1. bare Si(100), with buckled dimers (p(2×2)), C atom (bonded to 3 H and Si; one of 3 alike) of intact adsorbed SiMe3(OMe), coverage 0.85 per nm²: HSE06 ΔSCF on r2SCAN+rVV10 geometries (remark: not checked against measurements; at best metastable, as a reacted form is lower) core-level C 1s binding-energy shift (relative to C bonded to 3 H and Si in gaseous SiMe3(OMe)) -0.21 eV
2. regular Al–O linkage near the interface of an amorphous Al2O3 film on a bixbyite In2O3(001) surface, 0.4 Å into the amorphous Al2O3 from interface 1, total charge 0, reaction: Al-O + H2 → Al-H + H-O: r2SCAN (remark: one path at one site in one model; the bonds that change differ from those named; not checked against measurements) energy of the initial state with respect to the neutral site plus free H2 1.04 eV, ETS relative to neutral site + H2(g) 2.28 eV, energy of the final state with respect to the neutral site plus free H2 2.15 eV
3. bulk CaF2 in Fm-3m, etch reaction CaF2(s) + 2 NH3(g) → CaF2(NH3)2(g): r2SCAN+rVV10 net reaction energy per atom removed 2.75 eV
4. amorphous InGaZnO4, Zn atom (bonded to 3 O at 1.87 to 1.91 Å), defect-free, quenched sample 4: r2SCAN (remark: such values missed their lab check; a learned potential made the glass) ⁶⁷Zn quadrupole coupling constant (C_Q) 53.4 MHz, electric-field-gradient (EFG) asymmetry η 0.22
5. neutral Tc atom interacting with a neutral Ir atom in vacuum, state: lowest found, energy reference: free atoms: scalar-relativistic r2SCAN (remark: not checked against measurements; r2SCAN's free Tc atom has a configuration that isn't the lowest in CCSD(T); lacks spin-orbit coupling, which matters here) interatomic potential at 1.1 Å 141.9 eV, interatomic potential at 1.2 Å 84.58 eV, interatomic potential at 1.3 Å 49.15 eV, interatomic potential at 1.4 Å 27.39 eV, interatomic potential at 1.5 Å 14.14 eV, interatomic potential at 1.6 Å 6.183 eV
6. HfO2(-111) (monoclinic, fluorinated, F coverage 18.3 nm⁻²), C atom (bonded to 3 H and C) of intact adsorbed EtOH, coverage 0.76 × 10¹⁴ cm⁻²: PBEsol ΔSCF on r2SCAN+rVV10 geometries (remark: its lab check passed, but had no case like this; the surface is metastable, as it has a lower form; a bond of the surface opens) BE(C 1s) relative to E_vac of the surface prior to adsorption (single-line experimental calibration) 291.02 eV
7. Al(CH3CH(CH2)CH3)2Br adsorbed on Al-terminated Al3Ti(110): rev-vdW-DF2 (remark: some starts fell apart, so it may be short-lived) r_max(C–C), adsorbate-internal bonds 1.55 Å
8. Si44O66 model of amorphous SiOₓ with x = 1.5, reaction Si-Si + NH3 → Si-NH2 + H-Si of one molecule with one Si-Si bond, cleaving one typical 2.33 Å bond, attacked Si center with 3 O and 1 Si ligands, leaving Si with 1 O and 3 Si, angles to the bond at the leaving atom 104°, 108° and 114°: r2SCAN on r2SCAN+rVV10 geometries (remark: the same calculation in r2SCAN+rVV10 missed its lab check on reaction energies; the glass is a bond-switching model) reaction energy ΔE referenced to the isolated molecule and the bare glass, negative if favorable 0.35 eV
9. Ru(0001): Ru(CH2C(CH)CH2)(CO)3* -> Ru(CO)3* + CH2C(CH)CH2*: r2SCAN+rVV10//rev-vdW-DF2 (remark: the same calculation in rev-vdW-DF2 missed its lab check; a ligand is bound by another atom than usual; only an estimate, as no saddle converged) forward activation barrier from the adsorbed reactant 0.59 eV
10. amorphous 1:3:6 indium-gallium-zinc oxide, Zn atom (bonded to 4 O; 3.30 Å from the defect) at an O vacancy holding one H (charge -1; as H on metal; the missing O was bonded to 1 Ga and 3 Zn; nearest metals Ga at 1.8 Å, Zn at 1.9 Å, Zn at 2.2 Å, Zn at 2.6 Å and Zn at 3.3 Å): r2SCAN (remark: not checked against measurements; a learned potential made the glass; metals trap two of the electrons, and in HSE06 such forms are almost never as stable as charge +1; without the cell's charged background, about 0.2 eV higher per unit of positive charge; with the core hole its sign may differ) initial-state contribution to the Zn 1s binding energy shift from the average over Zn atoms in the defect-free film 0.06 eV, Zn 1s BE shift (initial state only, same atom, defective minus pristine) 0.15 eV
11. ZnMe2 adsorbed on bare Rh(111), coverage 1.01 per nm², reacted: split into ZnCH3 (on Rh) and CH3 (on Rh), 1 Zn-C bond opened: rev-vdW-DF2 shortest bond from adsorbate Zn to surface Rh 2.61 Å
12. perovskite SrTiO3 with 1 Hf for Ti in 4 formula units, (110) film at -2% biaxial strain, space group P1: PBEsol (remark: not checked against measurements; for one orientation of the dopants) strain energy relative to the unstrained cell 57.2 meV per formula unit, in-plane stress (σxx + σyy)/2 (tensile positive) -6.7 GPa
13. amorphous 4:2:3 indium-gallium-zinc oxide, metal with a share of the trapped electrons at an O vacancy holding one H (charge -1; with two electrons trapped on metals): HSE06 ΔSCF on r2SCAN geometries (remark: not checked against measurements; a learned potential made the glass; without the cell's charged background, about 0.2 eV higher per unit of positive charge; most sites may ionize in a larger cell; some sites include a lasting rearrangement of the glass; most sites are probably less stable than at charge +1) In 3d XPS binding-energy shift from the element's average in the defect-free film (mean over 18 In-occupied sites) -0.44 eV, minimum In 3d core-level binding-energy shift over 18 In sites (relative to the In mean in the defect-free film) -1.13 eV, ΔBE(In 3d) relative to the In mean in the defect-free film (max of 18 In sites) 0.19 eV, In 3d core-level shift (CLS) averaged over the 6 sites with 3 O as bonded neighbours and referenced to the mean In binding energy in the defect-free film -0.54 eV, average In 3d binding energy of the 3 sites bonded to 3 O and 1 H minus the average for In in the defect-free film -0.14 eV, In 3d core-level shift (CLS) averaged over the 7 sites with 4 O as bonded neighbours and referenced to the mean In binding energy in the defect-free film -0.40 eV
14. gas-phase dissociation TeH(SMe)⁻ → TeH + SMe⁻: ωB97M-V//ωB97X-D3(BJ) (remark: not checked against measurements) dissociation energy at 0 K 1.03 eV
15. diamond-cubic germanium in Fd-3m, no. 227, N at a substitutional site complexed with Al at a substitutional site, at the measured lattice, charge 0, atom: N with 1 Al at 2.01 Å and 3 Ge at 2.11 to 2.12 Å, part of the defect: HSE06 ΔSCF on r2SCAN geometries (remark: such values missed their lab check; one k-point can split like atoms by about 0.3 eV; less sure, as charge may have moved towards the hole) N 1s BE shift referenced to the nitrogen-on-germanium defect with charge -1 1.37 eV
16. SiHF3 adsorbate on NbSi2(10-12), Si-terminated: optB88-vdW//rev-vdW-DF2 (remark: the same calculation in rev-vdW-DF2 missed its lab check; some starts fell apart, so it may be short-lived) energy of adsorption (negative = exothermic) -0.30 eV, formation energy relative to HF(g), SiH4(g) and H2(g) -4.37 eV
17. the gas-phase dissociation AlCl(OSiH3) → Al(OSiH3) + Cl: PBE0-D3(BJ)//ωB97X-D3(BJ) (remark: not checked against measurements) ΔE_diss(0 K) 3.07 eV
18. a-Si3N4 surface bearing 4.3 NH2 groups and 4.3 NH groups per nm², reaction N-H* + Ru(EtCp)(dmpd) → N-Ru(dmpd)* + EtCpH (Ru(EtCp)(dmpd) = (2,4-dimethylpentadienyl)(ethylcyclopentadienyl)ruthenium), 10 Pa gas pressure, 1.16 nm² cell: transition-state theory on ωB97M-V//r2SCAN+rVV10 (remark: r2SCAN+rVV10 missed its lab check on sticking probabilities; crowded by its periodic images; its edge-sharing tetrahedra may be unusually reactive; one patch of a glass that a learned potential made; the slab has a lower form; with estimated vibrations) log10[k(250 °C)/s⁻¹] for the adsorbed precursor state reacting -11.6
19. zircon-type ZrSiO4, vacancy on the Si sublattice, charge -4, atom: Si with 4 O at 1.62 to 1.63 Å, 3.6 Å from the defect: r2SCAN ΔSCF (remark: such values missed their lab check; the frozen core may make Si's shifts 10 to 20% too large) Si 2p XPS chemical shift relative to the defect-free host -0.98 eV, initial-state contribution to the Si 2p core-level shift relative to the perfect crystal -0.98 eV, final-state relaxation contribution to the Si 2p BE shift from the perfect-lattice value 0.00 eV
20. yttrium- and cerium-doped Pca2_1 HfO2 with the two dopants on 6.25% and 3.12% of the cation sites respectively and 1.56% of the O sites vacant for charge compensation, zero stress, one Hf29Y2CeO63 special quasirandom structure (SQS): r2SCAN+rVV10 (remark: not checked against measurements) calculated bandgap energy (counting any defect levels) 2.01 eV
21. Al(C2H5)2(CH3) adsorbate on Al3Ta(110), Al-terminated: optB88-vdW//rev-vdW-DF2 (remark: the same calculation in rev-vdW-DF2 missed its lab check) energy of adsorption (negative = exothermic) -1.31 eV, formation energy (reference species: Al(s), CH4(g), H2(g)) 2.10 eV
22. an isolated pair of neutral As and Hf atoms, lowest electronic state found, classical scattering by the repulsive part of the potential, by centre-of-mass energy: scalar-relativistic LDA (remark: not checked against measurements) transport cross section at 100 eV 4.60 Å², transport cross section at 300 eV 2.95 Å², transport cross section at 1000 eV 1.67 Å², transport cross section at 3000 eV 0.940 Å²
23. interstitial F impurity at the asymmetric Σ75 grain boundary (3 -4 0)/(2 -11 10) of bcc Mo, misorientation angle 52.2°, position 16 in the MLIP stability order of 129 sites (most stable = 1), coverage of 0.67 solute atoms per nm²: RPBE (remark: not checked against measurements) segregation energy, E_seg = E(segregated) − E(most stable site in bulk Mo) -2.33 eV
24. gas-phase ion-pair formation e⁻ + Zr(SiH3)(OMe)3 → Zr(SiH3)(OMe)2⁺ + OCH3⁻ + e⁻: ωB97M-V//ωB97X-D3(BJ) (remark: not checked against measurements) 0 K thermochemical threshold energy 9.77 eV
25. excess chlorine atom in a-Ta4N5, mean over sampled cells, zero-point vibrations neglected: RPBE on rescaled r2SCAN geometries (remark: not checked against measurements; a most stable site has a host atom moved to another place, and a lower one may have been missed; the glass itself settled at a site, which makes this unsure; a learned potential made the glass) solution energy per atom at the energetically most favourable site, relative to Cl2(g) -0.01 eV
26. Σ3 (112)[1-10] symmetric tilt grain boundary of CsCl-structured NiAl with substitutional Cl on Ni sites, solute coverage of 1.24 nm⁻²: r2SCAN + Landauer transport (remark: this method missed its lab check on pure metals' clean boundaries) solute contribution to the specific grain boundary resistance 0.201 fΩ m², RA product 0.491 fΩ m², mean reflection coefficient for electrons 33.9 %, Landauer–Büttiker conductance per unit area 0.6913 ×10¹⁵ S/m²
27. Si dangling bond (backed by two Si and one O) with added H near the interface of HfO2/SiO2 on Si(001), in the silicon layer, 0.5 Å away from interface 4 with SiO2, bottom (001) face: r2SCAN (remark: one site in one model; a lower structure may be missing; the same calculation in HSE06 missed its lab check) energy gained on binding H from an interstitial site 6.5 Å deep in the Si (positive if bound), with EF at the Si valence-band maximum 2.34 eV, binding energy Eb vs. H_i located 6.5 Å into the Si (EF at mid-gap of Si, positive = bound) 2.72 eV, E_bind w.r.t. interstitial H lying 6.5 Å into the Si (εF = E_CBM of Si, positive if exothermic) 2.71 eV
28. gaseous In(NMe2), name: (dimethylamido)indium: r2SCAN-D4//ωB97X-D3(BJ) (remark: not checked against measurements) vertical ionization potential 7.27 eV, adiabatic IE 6.77 eV, EA_vert 0.22 eV
29. the gas-phase dissociation SiMeF2 → SiMeF + F: B2GP-PLYP-D3(BJ)//ωB97X-D3(BJ) (remark: not checked against measurements) ΔE_diss(0 K) 5.22 eV
30. amorphous Ta2O5 with 4.7 OH/nm², reaction O-[C4H12NSi]* + Hf(NMe2)4 → O-Hf(NMe2)3* + [C4H12NSi]NMe2 (Hf(NMe2)4 = tetrakis(dimethylamido)hafnium) at a full inhibitor layer of bis(dimethylamino)dimethylsilane (bound by SiMe2(NMe2)2 + H* → SiC4H12N* + C2H7N; 3.1 per nm²), less one molecule per cell,, A = 1.27 nm² per cell: ωB97M-V//r2SCAN+rVV10 (remark: not checked against measurements; from a constrained structure, not a true saddle; one patch of a glass that a learned potential made; other bonds change too; the slab has a lower form; the true top may be higher) ETS relative to the separated reactants 0.21 eV, activation barrier from the adsorbed state 1.24 eV
31. Mn-doped tetragonal (P42/nmc) Hf0.5Zr0.5O2 with Mn on 6.25% of cation sites and compensating vacancies on 3.12% of O sites, zero stress, one Hf15Zr15Mn2O62 special quasirandom structure (SQS): PBEsol (remark: not checked against measurements) orientationally averaged ε∞ 5.38
32. tetragonal BaIrGe3 in I4mm, no. 107, r2SCAN-relaxed structure: r2SCAN ρ₀λ product along a (constant mean free path approximation) 24.8 ×10⁻¹⁶ Ω m², (ρ₀λ)_c, constant mean free path 15.6 ×10⁻¹⁶ Ω m², product of bulk resistivity and electron mean free path ρ0λ (constant λ, conductivity averaged over directions) 20.7 ×10⁻¹⁶ Ω m²